DFT results

Compound	Symmetry	Case	Method	Remark	Result
polar orthorhombic hafnium oxide	No. 29	H-C pair (Hᵢ–C(O)), charge +1, at a 3-fold site of O, C1 symmetry, local vibrational mode: the 2nd highest of 4, a bend or wag of H across its bond to C	r2SCAN	-	fractional contribution of the defect's hydrogen atom to the kinetic energy of the mode 0.91; fractional contribution of the defect's carbon atom to the kinetic energy of the mode 0.05; fraction of the mode's kinetic energy on one O atom 1.57 Å from the defect C atom 0.04
α-cristobalite SiO₂(101) surface with 4.9 single silanol groups per nm²	-	band of the C-H stretch of CH bonded to two C and Ru (4 modes per cell) at the reacting site before the step O-Ru(EtCp)* + N2H4 → O-Ru(NHNH2)* + EtCpH (earlier: Ru(EtCp)(dmpd) binds at O-H and loses dmpd as Hdmpd; dmpd = 2,4-dimethylpentadienyl), lateral cell size 1.6 nm²	rev-vdW-DF2	-	average interatomic distance in the bonds that stretch 1.090 Å
4H-silicon carbide	No. 186	O-Al pair (O(C)–Al(Si)), 4H polytype, charge +1, on the Si site with 4 C at 1.88 to 1.89 Å and the C site with 4 Si at 1.88 to 1.90 Å, atom: Al with 3 C at 1.94 Å and 1 O at 2.07 Å, part of the defect	r2SCAN ΔSCF	such values missed their lab check, which had only other elements	Al 2p core-level binding energy shift relative to substitutional Al on the Si site in charge state -1 1.86 eV; initial-state Al 2p binding-energy shift with respect to the Al_Si defect with charge -1 1.75 eV; final-state screening term in ΔEB(Al 2p) relative to Al_Si(q = -1) 0.11 eV
bare α-Al2O3(1-102)	-	surface Al atom (bonded to 5 O, and to Cl of the adsorbate; 0.2 Å below the adsorbate-free surface's top heavy atom; one of 2 alike) beside intact adsorbed HfCl4, coverage 0.82 per nm²	r2SCAN+rVV10	-	minimum Al–O bond length 1.78 Å; length of the longest aluminum–oxygen bond 2.03 Å; distance from surface Al to the bonded Cl atom of the adsorbate 2.36 Å